[DFT-r2SCAN] LaMg2 [P6/mmm]: formation energy = -0.12 eV/atom
[DFT-r2SCAN] Cu12Al3Si [P4/mmm]: formation energy = -0.15 eV/atom
[r²SCAN+U+rVV10] TlTi2Br6 [C2/m]: formation energy = -1.30 eV/atom
[r²SCAN+rVV10] In₂SbAs [I-42d]: formation energy = -0.27 eV/atom